Calculated properties

According to optB88-vdW, orthorhombic LaYPt4Si4 (Cmmm) (under uniaxial strain of -1% in the [100] direction) has a density of states within about 0.2 eV of the Fermi level of 0.376 states/eV per atom.